Calculated properties

According to rev-vdW-DF2, BH2 adsorbed on Ru(0001) precovered with 11.8 O per nm² (1.02 nm² cell) (remark: this method missed its lab check on clean surfaces) has a formation energy (against BH3(g) and H2(g)) of -1.38 eV and a change in adsorption energy from the clean surface (positive if weaker) of 0.92 eV.
According to rev-vdW-DF2, surface-bound Ru(CH3C(CH2)CH3)Cl(CO)3 on RuAl(110) with mixed aluminum–ruthenium termination (remark: this method missed its lab check; a ligand is bound by another atom than usual) has a formation energy (against Ru(s), CH4(g), H2O(g), HCl(g) and H2(g)) of 4.05 eV.
At the HISS level, one F atom replacing one O atom in amorphous In-Ga-Zn oxide (In:Ga:Zn atomic ratio 1:1:2) (at an O site originally bonded to Zn at 1.93 Å, Zn at 2.01 Å, In at 2.08 Å, Zn at 2.11 Å, Fermi level at the conduction band minimum, against ½F2 and ½O2) (remark: a learned potential made the glass; not checked against measurements; one site in one model; includes a lasting rearrangement of the glass) shows a formation energy (charge +1) of -0.61 eV.
According to r2SCAN+rVV10//rev-vdW-DF2, SiHI2 adsorbed on Si-terminated tetragonal WSi2(112) precovered with 4.0 N(CH3)2 per nm² (1.24 nm² cell) (remark: the same calculation in rev-vdW-DF2 missed its lab check on clean surfaces) has a formation energy (against HI(g), SiH4(g) and H2(g)) of -1.80 eV.
At the rev-vdW-DF2 level, cyclo[CCH2CH2CHCCHCH2CH] adsorbed on Pt(111) (remark: this method missed its lab check) shows a formation energy (against CH4(g) and H2(g)) of 6.80 eV.
According to HISS, Ti on Ga's site near the interface of amorphous HfO2 on amorphous InGa3Zn2O8 (0.5 Å into the amorphous InGa3Zn2O8 from interface 2, at a site bonded to 4 O, Fermi level at the VBM of amorphous InGa3Zn2O8, against hcp Ti and α-Ga) (remark: one site in one model; includes a wider rearrangement of the stack; not converged with the cell's size; a hybrid's energy for a metal is a doubtful reference; not checked against measurements) has a formation energy (charge +1) of -6.72 eV and a formation energy (charge 0) of -2.79 eV.
According to DD-PBE0, oxygen vacancy in amorphous indium–yttrium oxide (In:Y atomic ratio 5:1) (mean over sites, Fermi level at the conduction band minimum, against ½O2) (remark: a learned potential made the glass; not checked against measurements; some of its traps are shallow in r2SCAN, and may ionise in a larger cell; at some sites another trap is over 1 eV lower) has a formation energy (charge 0) of 3.62 eV.
According to optB88-vdW//rev-vdW-DF2, SiH3 on the Si-terminated (10-12) surface of NbSi2 precovered with 5.2 I/nm² (1.53 nm² cell) (remark: the same calculation in rev-vdW-DF2 missed its lab check on clean surfaces; the layer rearranges into a higher form than its reference, and a lower one may exist; an adsorbed state may be short-lived) has a formation energy (against SiH4(g) and H2(g)) of -0.67 eV and a change in adsorption energy from the clean surface (positive if weaker) of 0.18 eV.